Computed values

Task: estimate the PET-OMat-S+D3(BJ) (machine-learned potential) result for HfPt2S2Se4 in Cm.
Answer: lowest zone-centre optic mode frequency (negative when imaginary) 28.28 cm^-1